Calculated properties

Crystal; Symmetry; Functional; Atomic volume [Å³ per atom]
C15 Al₂Sc; Fd-3m; r²SCAN; 18.0